Computed values

formula & space group & theory & formation energy [eV per atom] \\
\hline
CdIn$_{2}$SiO$_{6}$ & P$\bar{6}$m2 & DFT-PBE & -1.50 \\
Ta2W2CN3 & Cm & DFT-PBEsol & -0.38 \\